| compound | case | theory | remark | initial-state O 1s core-level binding energy shift relative to the O average in the defect-free film [eV] | change in the atom's initial-state O 1s binding energy on introducing the defect [eV] |
|---|---|---|---|---|---|
| InGaZnO4 (amorphous, low density, 4.75 g/cm³) | O atom (bonded to 1 In and 2 Ga; to 1 In, 1 Ga and 1 Zn without the defect; 2.60 Å from the defect) at an O vacancy (charge +2; the missing O was bonded to 1 In, 1 Ga and 1 Zn; nearest metals Ga at 2.1 Å, In at 2.5 Å, Zn at 2.5 Å, In at 3.3 Å and Ga at 3.4 Å) | r2SCAN | not checked against measurements; a learned potential made the glass; without the cell's charged background, about 0.2 eV higher per unit of positive charge; with the core hole its sign may differ | 0.18 | 0.33 |